{"formula": "amorphous SiO2 film with W(110) top and bottom electrodes and 1.8 × 10¹⁴ cm⁻² of extra oxygen", "case": "W atom (bonded to 1 Si at 2.36 Å and 10 W at 2.66 to 3.26 Å; in the electrode's outer plane) in a stack", "xc": "r2SCAN", "remark": "one small model of the interface; the stack has a lower, rebuilt form", "W Bader charge (ground state) [e]": -0.05}